compound & space group & case & functional & result \\
\hline
TiCrB4 & P6/mmm & no spin & r2SCAN & density 4.99 g/cm³; cohesive energy 6.13 eV/atom; states at Fermi level 0.498 per eV per atom \\
Ge2IrO6 & P42/mnm, tetragonal & - & r2SCAN & formation energy -1.5 eV per atom \\
NaC2O2 & P21/c, monoclinic & - & r2SCAN & shear modulus 18 GPa; Young's modulus 46 GPa \\
SrCuC & P-1, triclinic & - & r2SCAN & volume 18 Å³ per atom \\